According to DFT-r2SCAN, the hafnium titanium selenide HfTi2Se4 (space group No. 12) has a log moment slope with log volume of 2.97 and a hydrostatic bulk modulus of 63.9 GPa.
According to DFT-r2SCAN, ordered Cd0.5Zn0.5O (space group No. 8) has a nearest neighbours (Zn–O) of 1.89 Å and a nearest neighbours (Cd–O) of 2.20 Å.
According to DFT-r2SCAN, the 121Sb Mössbauer spectrum of RbGeSbO5 (space group Pna21) has a mean isomer shift against InSb of 8.69 mm/s.
At the DFT-r2SCAN level, the Mg-Ag-Al compound Mg6AgAl2 (space group No. 189) shows a states at the Fermi level of 0.38 per eV per atom.
At the DFT-r2SCAN level, Sc5Re24 (space group I-43m) shows an elastic constant (C11) of 510 GPa, an elastic constant (C12) of 196 GPa and an elastic constant (C44) of 93.6 GPa.
At the DFT-r2SCAN level, the Zr-Pd-Au compound ZrPd2Au2 (space group No. 12) shows a mean interband ε2 from 800 to 2500 nm of 24.
According to r2SCAN+rVV10, InTlSiS4 (space group No. 62) has a gap slope with pressure of -166 meV/GPa, a calculated gap slope with log volume of 3.16 eV, a calculated least direct gap slope with log volume of 3.09 eV and a hydrostatic bulk modulus of 19.0 GPa.
At the DFT-HSE06 level, infinite-layer SrCuO2 (space group P4/mmm) shows an electron mass in the lightest direction of 0.52 m_e, an electron density of states mass of 2.1 m_e, an effective density of conduction states at 300 K of 7.5e+19 per cm³, a hole mass of 0.65 m_e, a hole mass in the lightest direction of 0.44 m_e and a hole density of states mass of 3.4 m_e.